First-principles data

Cs2HgF4 [I4/mmm], neutral Cs vacancy, Cs-rich by r²SCAN → ΔEf 5.33 eV
orthorhombic In₂Mo₃O₁₂, neutral point defect V(O), 8d site (0.24, 0.33, 0.49), O-rich conditions by r²SCAN → ΔEf 4.50 eV
orthorhombic ScNiP [Pnma], neutral point defect V(Sc), in the scandium-rich limit by r²SCAN → ΔEf 3.62 eV
tetragonal SrO₂ [I4/mmm], neutral point defect V(O), in the oxygen-rich limit by r²SCAN → ΔEf 0.46 eV
Bi6TeO12 [R-3], neutral O vacancy, site 18f at 0.04 0.17 0.88, O-rich by r²SCAN → ΔEf 2.39 eV
monoclinic CaCrF₅ [C2/c], neutral point defect V(F), at (0.23, 0.02, 0.62), Wyckoff 8f, μ_F at the F-rich limit by r²SCAN+U → ΔEf 5.13 eV
K2NiF4-type Sr₂FeO₄, neutral point defect V(O), O-rich growth conditions, 4c site at fractional coordinates (0, 0.5, 0) by r²SCAN+U → ΔEf 1.76 eV
orthorhombic ZrCuSn [Pnma], neutral point defect V(Zr), in the zirconium-rich limit by r²SCAN → ΔEf 2.27 eV
tetragonal Bi₂O₂Se [I4/mmm], neutral point defect V(Se), in the selenium-rich limit by r²SCAN → ΔEf 1.82 eV
Bi3SbO7 [P-1], neutral Bi vacancy, site 2i at 0.26 0.5 0.88, Bi-rich by r²SCAN → ΔEf 5.31 eV
SrAg4Sb2 [R-3m], neutral Ag vacancy, site 6c at 0 0 0.14, Ag-rich by r²SCAN → ΔEf 0.09 eV
FeB-type HfB [Pnma], neutral point defect V(B), in the boron-rich limit by r²SCAN → ΔEf 3.03 eV